Computed values

r2SCAN predicts that Y3MgIr3Zn2 [Amm2, #38] has a K0 of 113 GPa.